DFT results

compound  case  lab value  theory  calculated lowest direct bandgap [eV]
beta-NaFeO2-type lithium thiogallate  (100)-oriented surface, 9.8 Å thick film  bulk LiGaS2 (Pna21): band gap 4.15 eV  HSE06@PBE  3.618